Computed values

W2RuC (Amm2, No. 38) | r²SCAN | magnetic moment per atom 0.00 Bohr magnetons per atom